{"compound": "hydroxylated monoclinic HfO2 (001) facet with 7.6 μ-OH groups per nm²", "system": "surface Hf atom (bonded to 6 O, and to O of the adsorbate; 1.1 Å below the adsorbate-free surface's top heavy atom) beside intact adsorbed MoO2Cl2, coverage 0.95 per nm²", "method": "r²SCAN+rVV10", "smallest bond length d(Hf–O) [Å]": 2.02, "maximum Hf–O bond length [Å]": 2.23, "bond length between surface Hf and adsorbate O [Å]": 2.29}